VWAgPt (Pmmm) by r2SCAN meta-GGA -> lowest zone-centre optic mode frequency (negative when imaginary) 74.26 cm-1
monoclinic Rb₂AcBiS₄ (P2/m), at 6 GPa by r2SCAN meta-GGA (remark: without LO-TO splitting) -> maximum zone-center phonon frequency (no LO-TO splitting) 285 cm-1